Calculated properties

NaFe3(PO4)3 in C2/c by r2SCAN+U shifted to the HSE06 gap -> long-wavelength limit of the optical refractive index n∞ 2.08, clamped-ion dielectric permittivity ε(∞) 4.33, 589 nm refractive index 1.70, long-wavelength Δn 0.386, optical anisotropy Δn (589 nm) 0.400, direct absorption edge (α = 1 μm⁻¹) 1.23 eV
CuSc6Se5 in C2/m by DFT-r2SCAN -> computed E_gap 0.00 eV